Simulation summary

* B4N3P (space group Cm), (001) biaxial strain, ε = -0.5%: PET-MAD-S 1.6 (machine-learned potential) average volume per atom 7.2 Å³/atom
* TaNb2Mo3 (space group Cmmm): mBEEF average volume per atom 16.3 Å³/atom
* PbCd5S6 (space group R3): SOGGA average volume per atom 25.8 Å³/atom
* CrZrCN (space group R3m): MS1 (remark: not the ground state) average volume per atom 10.9 Å³/atom